Computed values

When chlorine loss from adsorbed SiH$_{3}$Cl (SiH$_{3}$Cl* → SiH$_{3}$* + Cl*) on the Si-terminated C54-TiSi$_{2}$(111) slab carrying 4.4 preadsorbed CH$_{3}$CH(CH$_{3}$)O/nm² (1.36 nm² cell) is calculated with optB88-vdW//rev-vdW-DF2 (remark: the same calculation in rev-vdW-DF2 missed its lab check on clean surfaces' barriers; the layer has a lower arrangement that the search missed; the saddle has no imaginary mode on a rigid slab; the surface itself rearranges; counts from the reactant's rearranged layer; the top may be too high, as its layer is in a higher form than the reactant's; the search may have missed a lower arrangement of the layer; further bonds break past the saddle), the E$_{TS}$ relative to the gas-phase reactant is 0.65 eV and the transition-state destabilisation relative to the clean surface, both energies referenced to the gas (positive = less stable) is 0.63 eV.

When a complex of substitutional iron on the gallium site and substitutional germanium on the gallium site in wurtzite gallium(III) nitride (P6$_{3}$mc, no. 186) (charge +1, spin 5/2, about Cs symmetry) is calculated with PBEsol on HSE06 geometries, the sum of Fe atomic spin populations is 3.83 electrons, the sum of Ga atomic spin populations is 0.17 electrons, the sum of Ge atomic spin populations is 0.01 electrons and the sum of N atomic spin populations is 0.99 electrons.